DFT results

formula  space group  system  method  result
TiS3  Cmcm  sheet, 2 layers  HISS  electron affinity 4.64 eV
Cu3Ni3Sb2  Fmmm  -  r²SCAN  energy of formation 0.01 eV per atom